WMn2Si (P4/mmm), neutral W vacancy, 32-atom cell by OFR2 -> maximum spin magnetic moment on a single atom 0.945 μ_B
Hf2TiCrN4 (I-4m2) by r²SCAN+rVV10 -> calculated Eg 0.00 eV
SrSbO3 (C2/m) by HSE06 -> average electron effective mass 0.34 m₀
(010) orthorhombic-I HfO2 surface, film thickness 15.0 Å by HISS+SOC -> calculated Eg 6.11 eV [lab value: bulk HfO2 (phase not stated): band gap = 5.78 eV]
Hf6IrPt (Pm-3) by PET-MAD-S 1.6 (machine-learned potential) -> volume 19.3 Å^3/atom
(11-20) CuInO3 surface (R3m), film thickness 10.2 Å by r²SCAN -> average nearest-neighbour interatomic distance 1.897 Å, slab thickness d between the centres of the outermost atoms 8.679 Å, shortest interatomic contact 1.810 Å
TaNbMnB4 (Imm2) by HSE06 -> density of electronic states g(E) within roughly 0.2 eV on either side of the Fermi level 0.198 states/eV per atom, spin polarisation in the vicinity of the Fermi level -2.57 %, maximum spin magnetic moment on a single atom 3.145 μ_B
Rb2MnI6 (Fm-3m) by HSE06 -> maximum spin magnetic moment on a single atom 4.152 μ_B
Al2C (P6_3/mmc) by r²SCAN -> formation energy from the elements -0.11 eV atom⁻¹
CdZn5Te6 (P3m1), neutral interstitial Zn (Zn_i), calculated in a cell of 36 atoms by LDA -> calculated widest gap in the density of states around EF 0.573 eV, calculated energy of the lowest unoccupied state relative to the highest occupied state 0.573 eV
In2HfSe3 (P2_1/m), neutral interstitial Hf (Hf_i), calculated in a cell of 48 atoms by rVV10 -> maximum change in position of a host atom 1.280 Å
YSc2N3 (P4/nmm) by PBEsol -> C44 145.8 GPa, Hill-averaged Poisson ratio 0.196, longitudinal acoustic velocity (polycrystalline average) 8.788 km/s, isotropic aggregate VS 5.402 km/s, Debye temperature ΘD from the average sound velocity 768.6 K